formula & space group & case & method & remark & C$_{Q}$(¹⁴N) [MHz] & net unpaired spin inside the atomic Voronoi polyhedron [electrons] \\
\hline
hexagonal boron nitride & - & boron on the nitrogen site, at the measured lattice, charge +1, spin 1/2, about C1 symmetry, nucleus: N with 3 B at 1.44 to 1.47 Å, 2.56 Å from the atom with the most spin & r2SCAN on HSE06 geometries & the state is in doubt & -0.29 & 0.058 \\
wurtzite AlN & P63mc & Si on Al's site next to Y on Al's site, charge 0, spin 1/2, about C1 symmetry, nucleus: N with 1 Si at 1.81 Å and 3 Al at 1.90 to 1.96 Å, 1.81 Å from the atom with the most spin & r2SCAN on HSE06 geometries & - & 0.95 & 0.082 \\
hexagonal gallium(III) nitride & - & calcium-on-gallium substitution adjacent to a phosphorus-on-nitrogen substitution, charge 0, spin 1/2, about C3v symmetry, nucleus: N with 3 Ga at 1.88 to 1.91 Å and 1 Ca at 2.18 Å, 3.56 Å from the atom with the most spin, mean of 3 alike & r2SCAN on HSE06 geometries & - & -2.94 & 0.020 \\